Formula  Case  Theory  Remark  Adsorption energy (negative if bound) [eV]
MeSO3H adsorbed on amorphous SiO2 with 4.1 F per nm²  not dissociated, surface concentration 0.69E14 cm-2  RPBE-D3//r2SCAN+rVV10  not checked against measurements; one small patch, and a learned potential made the glass; the surface is metastable, as it has a lower form  -0.61
F2 adsorbed on fluorinated monoclinic HfO2(001), with 7.6 bridging F per nm²  coverage 0.95 per nm², intact  r2SCAN+rVV10  not checked against measurements; one of several forms of this termination; the surface is metastable, as it has a lower form; at best metastable, as a reacted form is lower in r2SCAN+rVV10  -0.32